## Ag2CdSiSeTe3 (space group Cm)
HSE06 hybrid DFT results
remark: doubtful
hole mass (harmonic mean over directions): 0.277 m_e

## NbTeI3 (space group P2/c)
r2SCAN+D3(BJ) results
hole mass (harmonic mean over directions): 1.129 m_e

## CsK4H5 (space group C2/m)
WC results
hole mass (harmonic mean over directions): 1.498 m_e

## HfSe2I2 (space group P-1)
BEEF-vdW results
hole mass (harmonic mean over directions): 1.392 m_e

## In8AlGaP6Sb4 (space group C2)
r2SCAN meta-GGA results
hole mass (harmonic mean over directions): 0.092 m_e
energy of mixing from In4AlP3Sb2 and In4GaP3Sb2 in the Imm2 structure: 0.321 meV/atom

## ordered PbS0.8Se0.2 (space group I4/m)
r2SCAN meta-GGA results
hole mass (harmonic mean over directions): 0.148 m_e

## Sn2O3 (space group R-3)
rVV10 results
hole mass (harmonic mean over directions): 0.996 m_e

## Ba5SrSO5 (space group Cm)
HSE06 hybrid DFT results
remark: doubtful
hole mass (harmonic mean over directions): 1.225 m_e

## Na2CdSiSe4 (space group I-42m)
r2SCAN+rVV10 results
hole mass (harmonic mean over directions): 0.886 m_e

## As2OSe2 (space group C2/m)
SOGGA results
remark: doubtful
hole mass (harmonic mean over directions): 0.613 m_e

## Sr4BiTe2Br (space group I4/mmm)
AM05 results
hole mass (harmonic mean over directions): 0.416 m_e

## Bi2SSeI2 (space group Pm), two-dimensional (2D) nanosheet, N = 2 layers
r2SCAN+D3(BJ) results
hole mass (harmonic mean over directions): 1.206 m_e